Q: What does harmonic transition-state theory on r²SCAN+rVV10//rev-vdW-DF2 give for RhCl(PF3)2* → Rh(PF3)2* + Cl* on Rh(211) precovered with 4.5 Si/nm² (lateral cell area: 1.78 nm²) (remark: the same calculation in rev-vdW-DF2 missed its lab check on clean surfaces' barriers; a bond is so stretched that an adsorbate may be little more than its pieces; it may split as it lands; the barrier may be far too high, as the path may not begin at the reactant's lowest pose; the barrier may be far too high, as the top wasn't joined to the reactant; no saddle, as the path falls straight to the products; the slab's lower magnetic state isn't used; may be too fast, as any rise to the separated fragments isn't counted)?
A: The log10 of the forward rate constant in s⁻¹ (200 °C) is 9.6, the log10 of the forward rate constant in s⁻¹ (300 °C) is 10.1 and the log10 of the forward rate constant in s⁻¹ (400 °C) is 10.5.

Task: estimate the harmonic transition-state theory on r²SCAN+rVV10//rev-vdW-DF2 result for the reaction SiH3CH3* → CH3* + SiH3* on Si-terminated PtSi(011) (axes b < a < c) precovered with 3.8 CH3 per nm² (1.58 nm² cell) (remark: the same calculation in rev-vdW-DF2 missed its lab check on clean surfaces' barriers).
Answer: log10 of the forward rate constant in s⁻¹ (200 °C) -1.5, log10 of the forward rate constant in s⁻¹ (300 °C) 0.7, log10 of the forward rate constant in s⁻¹ (400 °C) 2.3, log10 of the backward rate constant in s⁻¹ (300 °C, per site at unit coverages) -11.8 and log10 of the reaction probability per collision from the gas (300 °C, if the layer doesn't block it) -11.4

Q: What does harmonic transition-state theory on RPBE//rev-vdW-DF2 give for HCOOH* dissociation into HCO* and OH* on Ir(111) with 7.8 preadsorbed CO per nm² (periodic surface cell of 1.03 square nanometres) (remark: the layer rearranges into a higher form than its reference, and a lower one may exist; the reactant is unbound in this method, so this means little)?
A: The log10 of the forward rate constant in s⁻¹ (200 °C) is 1.9, the log10 of the forward rate constant in s⁻¹ (300 °C) is 3.7 and the log10 of the forward rate constant in s⁻¹ (400 °C) is 4.9.

Task: estimate the harmonic transition-state theory on r²SCAN+rVV10//rev-vdW-DF2 result for AlCl3* → AlCl2* + Cl* on Al-precovered Al/Ir-terminated IrAl(110) (3.9 Al/nm²) (lateral cell area: 1.02 nm²) (remark: the same calculation in rev-vdW-DF2 missed its lab check on clean surfaces' barriers; it may split as it lands; may be too fast, as any rise to the separated fragments isn't counted).
Answer: log10 of the forward rate constant in s⁻¹ (200 °C) 5.1, log10 of the forward rate constant in s⁻¹ (300 °C) 6.5 and log10 of the forward rate constant in s⁻¹ (400 °C) 7.4

Q: What does harmonic transition-state theory on rev-vdW-DF2 give for the reaction Co(Me-amd)2* → Co(Me-amd)* + Me-amd* on Co/Si-terminated CoSi(100) precovered with 14.1 Si per nm² (1.56 nm² cell, Me-amd: N,N'-dimethylacetamidinate) (remark: this method missed its lab check on clean surfaces' barriers; the surface itself rearranges; the barrier may be far too high, as the path may not begin at the reactant's lowest pose; the saddle is mainly another motion than the bond's breaking; may be too fast, as any rise to the separated fragments isn't counted; DFT didn't follow the whole path)?
A: The log10 of the forward rate constant in s⁻¹ (200 °C) is -0.6, the log10 of the forward rate constant in s⁻¹ (300 °C) is 1.4 and the log10 of the forward rate constant in s⁻¹ (400 °C) is 2.9.

Task: estimate the harmonic transition-state theory on optB88-vdW//rev-vdW-DF2 result for the reaction MoCp(CO)2(NO)* → Mo(cyclo[CCHCHCHCH])(CO)2(NO)* + H* on Mo(110) precovered with 9.1 NH per nm² (periodic surface cell of 1.75 square nanometres) (remark: the same calculation in rev-vdW-DF2 missed its lab check on clean surfaces' barriers; the layer has a lower arrangement that the search missed; the barrier may be too high, as the path starts above the reactants' lowest state; may be too fast, as any rise to the separated fragments isn't counted).
Answer: log10 of the forward rate constant in s⁻¹ (200 °C) -8.7, log10 of the forward rate constant in s⁻¹ (300 °C) -4.8, log10 of the forward rate constant in s⁻¹ (400 °C) -2.1 and log10 of the reaction probability per collision from the gas (300 °C, if the layer doesn't block it) 0.0

Q: What does harmonic transition-state theory on r²SCAN+rVV10//rev-vdW-DF2 give for the step H<sub>2</sub>O* → OH* + H* on TMM-precovered Ru(10-15) (2.2 TMM/nm²) (1.35 nm² cell, tmm: trimethylenemethane) (remark: the same calculation in rev-vdW-DF2 missed its lab check on clean surfaces' barriers; the layer rearranges into a lower form than its reference; the layer has a lower arrangement that the search missed; counts from the reactant's rearranged layer; the search may have missed a lower arrangement of the layer)?
A: The log10 of the forward rate constant in s⁻¹ (200 °C) is 7.3, the log10 of the forward rate constant in s⁻¹ (300 °C) is 8.2 and the log10 of the forward rate constant in s⁻¹ (400 °C) is 8.9.

Q: What does harmonic transition-state theory on rev-vdW-DF2 give for the reaction Al(CH3CH(CH2)CH3)3* → Al(CH3CH(CH2)CH3)2* + CH3CH(CH2)CH3* on Al-terminated θ-CuAl2(001) precovered with 5.5 I per nm² (1.83 nm² cell) (remark: this method missed its lab check on clean surfaces' barriers; it may split as it lands; the surface itself rearranges; the layer rearranges into a higher form than its reference, and a lower one may exist; the search may have missed a lower arrangement of the layer; only an estimate, as no saddle converged; may be too fast, as any rise to the separated fragments isn't counted)?
A: The log10 of the forward rate constant in s⁻¹ (200 °C) is 2.3, the log10 of the forward rate constant in s⁻¹ (300 °C) is 3.9 and the log10 of the forward rate constant in s⁻¹ (400 °C) is 5.0.

Q: What does harmonic transition-state theory on RPBE//rev-vdW-DF2 give for the conversion of Al(N(CH<sub>3</sub>)<sub>2</sub>)(acac)* to Al(acac)* plus N(CH<sub>3</sub>)<sub>2</sub>* on a RuAl(110) slab with a mixed Al/Ru top layer (acac: acetylacetonate)?
A: The log10 of the forward rate constant in s⁻¹ (200 °C) is 1.1, the log10 of the forward rate constant in s⁻¹ (300 °C) is 3.0, the log10 of the forward rate constant in s⁻¹ (400 °C) is 4.4 and the log10 of the backward rate constant in s⁻¹ (300 °C, per site at unit coverages) is 6.0.

Task: estimate the harmonic transition-state theory on optB88-vdW//rev-vdW-DF2 result for the reaction Co(iPr-amd)2* → Co(CH3CH(CH3)NC(CH2)NCH(CH3)CH3)(iPr-amd)* + H* on Si-terminated CoSi2(111) precovered with 16.1 Si per nm² (1.49 nm² cell, iPr-amd: N,N'-diisopropylacetamidinate) (remark: the same calculation in rev-vdW-DF2 missed its lab check on clean surfaces' barriers; may be too fast, as any rise to the separated fragments isn't counted).
Answer: log10 of the forward rate constant in s⁻¹ (200 °C) 2.8, log10 of the forward rate constant in s⁻¹ (300 °C) 4.7, log10 of the forward rate constant in s⁻¹ (400 °C) 6.0 and log10 of the reaction probability per collision from the gas (300 °C) -0.2

Task: estimate the harmonic transition-state theory on r²SCAN+rVV10//rev-vdW-DF2 result for the reaction Ti(N(CH3)2)Cl* → TiCl* + N(CH3)2* on Si/Ti-terminated C54-TiSi2(131) (axes a < b < c) (remark: the same calculation in rev-vdW-DF2 missed its lab check on barriers; the saddle has no imaginary mode on a rigid slab).
Answer: log10 of the forward rate constant in s⁻¹ (200 °C) -2.5, log10 of the forward rate constant in s⁻¹ (300 °C) 0.2, log10 of the forward rate constant in s⁻¹ (400 °C) 2.1 and log10 of the backward rate constant in s⁻¹ (300 °C, per site at unit coverages) 9.7

Task: estimate the harmonic transition-state theory on optB88-vdW//rev-vdW-DF2 result for the reaction MoOBr* → MoO* + Br* on Mo/Si-terminated tetragonal MoSi2(110) (remark: the same calculation in rev-vdW-DF2 missed its lab check on barriers).
Answer: log10 of the forward rate constant in s⁻¹ (200 °C) -6.2, log10 of the forward rate constant in s⁻¹ (300 °C) -2.9, log10 of the forward rate constant in s⁻¹ (400 °C) -0.6 and log10 of the backward rate constant in s⁻¹ (300 °C, per site at unit coverages) 7.2

Task: estimate the harmonic transition-state theory on optB88-vdW//rev-vdW-DF2 result for AlHI<sub>2</sub>* → AlI<sub>2</sub>* + H* on Al/Cu-terminated η2-CuAl(001) (axes b < c < a) (remark: the same calculation in rev-vdW-DF2 missed its lab check on barriers).
Answer: log10 of the forward rate constant in s⁻¹ (200 °C) 6.6, log10 of the forward rate constant in s⁻¹ (300 °C) 7.9, log10 of the forward rate constant in s⁻¹ (400 °C) 8.7, log10 of the backward rate constant in s⁻¹ (300 °C, per site at unit coverages) 8.4 and log10 of the reaction probability per collision from the gas (300 °C) 0.0

Task: estimate the harmonic transition-state theory on rev-vdW-DF2 result for the reaction Zr(CH3C(CH2)CH3)CpCl2* → ZrCpCl2* + CH3C(CH2)CH3* on Al-terminated D023-ZrAl3(110) (remark: this method missed its lab check on barriers; a bond is so stretched that an adsorbate may be little more than its pieces).
Answer: log10 of the forward rate constant in s⁻¹ (200 °C) 10.0, log10 of the forward rate constant in s⁻¹ (300 °C) 10.5 and log10 of the forward rate constant in s⁻¹ (400 °C) 10.9

Q: What does harmonic transition-state theory on RPBE//rev-vdW-DF2 give for the reaction Ti(N(CH3)2)Cl* → Ti(N(CH3)2)* + Cl* on Si/Ti-terminated Ti5Si3(0001) (remark: the program warned about an electronic state)?
A: The log10 of the forward rate constant in s⁻¹ (200 °C) is 7.7, the log10 of the forward rate constant in s⁻¹ (300 °C) is 8.5, the log10 of the forward rate constant in s⁻¹ (400 °C) is 9.1 and the log10 of the backward rate constant in s⁻¹ (300 °C, per site at unit coverages) is 7.7.

Q: What does harmonic transition-state theory on RPBE//rev-vdW-DF2 give for the dissociation of adsorbed CH<sub>3</sub>CH(CH<sub>3</sub>)NH<sub>2</sub> into adsorbed CH<sub>3</sub>CH(CH<sub>3</sub>)NH and H on Ni/Si-terminated NiSi(010) (b < a < c setting)?
A: The log10 of the forward rate constant in s⁻¹ (200 °C) is 7.1, the log10 of the forward rate constant in s⁻¹ (300 °C) is 8.1, the log10 of the forward rate constant in s⁻¹ (400 °C) is 8.8, the log10 of the backward rate constant in s⁻¹ (300 °C, per site at unit coverages) is 6.2 and the log10 of the reaction probability per collision from the gas (300 °C) is -3.9.

Task: estimate the harmonic transition-state theory on optB88-vdW//rev-vdW-DF2 result for the reaction AlH3(N(CH3)3)* → AlH3* + N(CH3)3* on Al/Ni-terminated NiAl(110) precovered with 0.6 iPr-amd per nm² (1.64 nm² cell, iPr-amd: N,N'-diisopropylacetamidinate) (remark: the same calculation in rev-vdW-DF2 missed its lab check on clean surfaces' barriers; only an estimate, as no saddle converged; may be too fast, as any rise to the separated fragments isn't counted).
Answer: log10 of the forward rate constant in s⁻¹ (200 °C) 6.8, log10 of the forward rate constant in s⁻¹ (300 °C) 7.9, log10 of the forward rate constant in s⁻¹ (400 °C) 8.6 and log10 of the reaction probability per collision from the gas (300 °C, if the layer doesn't block it) 0.0

Q: What does harmonic transition-state theory on RPBE//rev-vdW-DF2 give for the reaction SiH2OC(CH3)(CHC(CH3)(O))* → acac* + SiH2* on Pt(111) (acac: acetylacetonate)?
A: The log10 of the forward rate constant in s⁻¹ (200 °C) is 10.0, the log10 of the forward rate constant in s⁻¹ (300 °C) is 10.7, the log10 of the forward rate constant in s⁻¹ (400 °C) is 11.2 and the log10 of the backward rate constant in s⁻¹ (300 °C, per site at unit coverages) is 13.1.

Task: estimate the harmonic transition-state theory on optB88-vdW//rev-vdW-DF2 result for the reaction Co(CH3CH(CH2)CH3)(tmeda)Cl* + H* → Co(tmeda)Cl* + CH3CH(CH3)CH3* on Al/Co-terminated CoAl(110) (tmeda: tetramethylethylenediamine) (remark: the same calculation in rev-vdW-DF2 missed its lab check on barriers; a bond is so stretched that an adsorbate may be little more than its pieces; the program warned about an electronic state; the barrier may be far too high, as the path may not begin at the reactant's lowest pose; the path may not begin at the reactant's pose).
Answer: log10 of the forward rate constant in s⁻¹ (200 °C, per site at unit coverages) 2.8, log10 of the forward rate constant in s⁻¹ (300 °C, per site at unit coverages) 4.7 and log10 of the forward rate constant in s⁻¹ (400 °C, per site at unit coverages) 5.9

Q: What does harmonic transition-state theory on r²SCAN+rVV10//rev-vdW-DF2 give for the reaction AlH2(Cp)* → AlH2* + (Cp)* on Al-terminated Ni2Al3(10-11) (remark: the same calculation in rev-vdW-DF2 missed its lab check on barriers; an adsorbate's ring lies on the surface, and has nearly left its metal; an earlier saddle may be higher; no saddle was found on the path)?
A: The log10 of the forward rate constant in s⁻¹ (200 °C) is 10.9, the log10 of the forward rate constant in s⁻¹ (300 °C) is 11.7 and the log10 of the forward rate constant in s⁻¹ (400 °C) is 12.3.

Q: What does harmonic transition-state theory on optB88-vdW//rev-vdW-DF2 give for the reaction HfCpCl3* → HfCpCl2* + Cl* on Hf/N-terminated HfN(100) (remark: the same calculation in rev-vdW-DF2 missed its lab check on barriers)?
A: The log10 of the forward rate constant in s⁻¹ (200 °C) is 9.5, the log10 of the forward rate constant in s⁻¹ (300 °C) is 10.0, the log10 of the forward rate constant in s⁻¹ (400 °C) is 10.4, the log10 of the backward rate constant in s⁻¹ (300 °C, per site at unit coverages) is 8.2 and the log10 of the reaction probability per collision from the gas (300 °C) is 0.0.